Simulation summary

V_O near the m-HfO2(001)/a-SiO2 interface, 1.5 Å into the monoclinic HfO2 from interface 1, total charge 0, reaction: the O vacancy + H2 → 2 H on its cations
functional: r²SCAN+rVV10
remark: one path at one site in one model; the H2 is bound to the site; the start was held apart, and is no minimum; not checked against measurements
energy of the initial state relative to the neutral site alone and H2 in the gas: -0.27 eV